Computed values

According to HSE06, InScO<sub>3</sub> (11-20) (P3m1, No. 156) (thickness t = 11.8 Å) has a computed smallest direct gap of 3.554 eV.

At the HSE06@PBE level, an ultrathin sheet of InGaSe<sub>2</sub> (R3m, No. 160) (N = 2 layers) shows a computed smallest direct gap of 1.725 eV.

At the PBEsol level, Co<sub>2</sub>GeSi (001) (P2<sub>1</sub>, No. 4) (thickness t = 9.0 Å) shows a mean distance to the nearest neighbour of 2.279 Å, a distance between the film's outermost nuclei of 8.305 Å and a shortest distance between two atoms of 2.206 Å.

According to PBEsol+D3, the (0001) face of quartz (silicon(IV) oxide) (P3<sub>2</sub>21, No. 154) (thickness t = 7.3 Å) (remark: doubtful: it includes the strain energy of another functional's geometry) has a surface energy of 2.4 J/m2. In experiments on SiO2 (quartz, P3121), the mean surface energy is 0.78 J/m² (powder).

At the SevenNet-l3i5 (machine-learned potential) level, C substituting for N (next to 4 Ga) in Ga5AlN3P3 (P3m1) (1 in 12) shows a substitution energy of 1.0 eV.

At the PBE level, Nb<sub>2</sub>CN (11-20) (R-3m, No. 166) (thickness t = 9.4 Å) (remark: doubtful: it includes the strain energy of another functional's geometry) shows a surface energy of 2.6 J/m2.

At the r²SCAN level, barium aluminum tantalate (P4/mmm, No. 123) shows a computed widest gap near the Fermi level of 1.315 eV and a computed gap between filled and empty levels of 1.315 eV.

At the MACE-MPA-0+D3(BJ) (machine-learned potential) level, the (001) face of titanium(IV) oxide(B) (C2/m, No. 12) (thickness t = 12.5 Å) shows a surface energy of 0.7 J/m2. Experiment gives TiO2 (rutile, P42/mnm) a mean surface energy of 2.2 J/m² (calorimetry).

At the LDA level, Bi substituting for Ni in MnNiF<sub>4</sub> (Cmmm, No. 65) (substituted fraction x = 1/4) (remark: doubtful: it includes the strain energy of another functional's geometry) shows a substitution energy of 0.2 eV.

At the PBE level, an ultrathin sheet of CdMnBr<sub>2</sub>Cl<sub>2</sub> (remark: doubtful: it includes the strain energy of another functional's geometry) shows an energy of mixing from CdMnCl4 and CdMnBr4 as such sheets of -0.118 meV/atom.

According to optB88-vdW, HfNbC2 (P3m1) has a density of states within about 0.4 eV of the Fermi level of 0.442 states/eV per atom.

At the rSCAN level, a film with its surfaces parallel to the (110) planes of molybdenum (≈9-Å-thick layer) shows a work function of 4.7 eV.